Calculated properties

crystal & space group & method & formation energy from the elements [eV per atom] & experimental value \\
\hline
Pb$_2$OF$_2$ & C2/m & r2SCAN+rVV10 & -2.04 & - \\
NiAs-type CoSb & P6$_3$/mmc & LDA & -0.27 & formation enthalpy -42 kJ/mol, or -0.22 eV/atom \\